{"compound": "V2AlC/Ga2AsSb(001) stack", "method": "r2SCAN", "interfacial energy γ [J m-2]": 0.64}
{"compound": "Tb/AlN(10-10) stack", "method": "r2SCAN", "interfacial energy γ [J m-2]": 0.92}
{"compound": "MoIr/Cd2SeTe(110) stack", "method": "r2SCAN", "interfacial energy γ [J m-2]": 1.50}
{"compound": "TiNi2Ga/β-Ga2O3(-201) stack", "method": "r2SCAN", "interfacial energy γ [J m-2]": -0.22}
{"compound": "LaPd3 on Ge(001)", "method": "r2SCAN", "interfacial energy γ [J m-2]": -0.06}
{"compound": "AuPb2/4H-SiC(000-1) stack", "method": "r2SCAN", "interfacial energy γ [J m-2]": 1.83}
{"compound": "Sc2Sb/Si(001) stack", "method": "r2SCAN", "interfacial energy γ [J m-2]": 0.33}
{"compound": "Lu3Si5 on Si(001), with segregated P", "method": "r2SCAN", "interfacial energy γ [J m-2]": 0.72}
{"compound": "GdSi on Si(001), with segregated Se", "method": "r2SCAN", "interfacial energy γ [J m-2]": 0.51}
{"compound": "AuCu/CdS(0001) stack", "method": "r2SCAN", "interfacial energy γ [J m-2]": 0.75}
{"compound": "Sm/BP(110) stack", "method": "r2SCAN", "interfacial energy γ [J m-2]": -0.54}
{"compound": "AuPb2/AlSb(110) stack", "method": "r2SCAN", "interfacial energy γ [J m-2]": 0.51}
{"compound": "TiS/Si(001) stack", "method": "r2SCAN", "interfacial energy γ [J m-2]": 1.25}
{"compound": "Zr6FeAl2 on 3C-SiC(001)", "method": "r2SCAN", "interfacial energy γ [J m-2]": 1.58}
{"compound": "TaNi3/InGaP2(001) stack", "method": "r2SCAN", "interfacial energy γ [J m-2]": 0.64}
{"compound": "YGa/AlP(110) stack", "method": "r2SCAN", "interfacial energy γ [J m-2]": -0.20}
{"compound": "TiB2 on c-BN(110)", "method": "r2SCAN", "interfacial energy γ [J m-2]": 3.64}
{"compound": "TiB2/β-Ga2O3(100) stack", "method": "r2SCAN", "interfacial energy γ [J m-2]": -0.48}
{"compound": "TiB/3C-SiC(001) stack", "method": "r2SCAN", "interfacial energy γ [J m-2]": 1.76}
{"compound": "Ta5Si3/Si(001) stack, with In segregation", "method": "r2SCAN", "interfacial energy γ [J m-2]": 1.63}
{"compound": "ScNiSi on ZnO(0001)", "method": "r2SCAN", "interfacial energy γ [J m-2]": -2.80}
{"compound": "Zr3Ga2/SiGe(001) stack", "method": "r2SCAN", "interfacial energy γ [J m-2]": -0.02}
{"compound": "Os on GaP(001)", "method": "r2SCAN", "interfacial energy γ [J m-2]": 1.77}
{"compound": "Pt7Cu/ZnTe(110) stack", "method": "r2SCAN", "interfacial energy γ [J m-2]": 0.53}
{"compound": "Sc3Si5 on diamond(111)", "method": "r2SCAN", "interfacial energy γ [J m-2]": 1.97}
{"compound": "NbRh/AlGaN2(0001) stack", "method": "r2SCAN", "interfacial energy γ [J m-2]": 0.70}
{"compound": "EuSi2/Si(001) stack, with Te segregation", "method": "r2SCAN", "interfacial energy γ [J m-2]": 1.06}
{"compound": "Ni5Ga3/c-BN(110) stack", "method": "r2SCAN", "interfacial energy γ [J m-2]": 3.61}
{"compound": "YPt3/ZnO(000-1) stack", "method": "r2SCAN", "interfacial energy γ [J m-2]": -1.29}
{"compound": "NbRh3 on 6H-SiC(0001)", "method": "r2SCAN", "interfacial energy γ [J m-2]": 0.60}
{"compound": "ScB2 on InGaP2(001)", "method": "r2SCAN", "interfacial energy γ [J m-2]": 0.51}
{"compound": "AuGa2 on AlGaN2(0001)", "method": "r2SCAN", "interfacial energy γ [J m-2]": 1.21}